Computed values

## Sr2TbAlSe5 (Cmc21, No. 36), Vac_Se, site 4a at 0 0.5 0.91
HSE06 hybrid DFT results
remark: further charges may be stable; 4f levels left out
ε(2+/0) − Ev: 1.37 eV
Ec − ε(2+/0): 1.09 eV

## kesterite-type Cu2ZnSnSe4, Sb_Sn
r2SCAN with HSE06 band edges results
ε(+/0) − Ev: 0.49 eV
Ec − ε(+/0): 0.28 eV

## MgS (R3m, No. 160), P_S, site 3a at 0 0 0.31
HSE06 hybrid DFT results
ε(3+/2+) − Ev: 0.60 eV
Ec − ε(3+/2+): 3.93 eV
ε(2+/+) − Ev: 0.86 eV
Ec − ε(2+/+): 3.67 eV
ε(+/0) − Ev: 1.40 eV
Ec − ε(+/0): 3.13 eV

## Cd4BeSe5 (I-4, No. 82), Br_Se, site 2c at 0 0.5 0.25
HSE06 hybrid DFT results
ε(+/0) − Ev: 1.95 eV
Ec − ε(+/0): 0.02 eV

## BN (F-43m), Si on B's site
HSE06 hybrid DFT results
ε(+/−) − Ev: 5.73 eV
Ec − ε(+/−): 0.06 eV

## La4Zr3O12 (P1, No. 1), Vac_La, site 1a at 0.1 0.27 0.57
r2SCAN with HSE06 band edges results
remark: further charges may be stable
ε(−/3−) − Ev: 1.86 eV
Ec − ε(−/3−): 3.61 eV

## CuNbS3 (Pnma, No. 62), Cl_S, site 4c at 0.42 0.25 0.1
HSE06 hybrid DFT results
remark: further charges may be stable
ε(+/0) − Ev: 0.72 eV
Ec − ε(+/0): 0.30 eV

## MgZnSe2 (R3m), interstitial H
DD-RSH-CAM results
ε(+/−) − Ev: 2.21 eV
Ec − ε(+/−): 1.37 eV